First-principles data

We ran PBE0-D3(BJ) on the gas-phase reaction TaCl5(PMe3) → TaCl5 + PMe3 and found that its Ta-L bond length in the reactant (L = leaving ligand, bound through P) is 2.692 Å, its sum of Wiberg-Mayer bond orders to the leaving ligand is 0.49, its relaxed force constant of the dissociating bond is 113 N/m, its Bader charge of the leaving ligand in the reactant is 0.23 e and its D_e to unrelaxed fragments is 197 kJ mol⁻¹.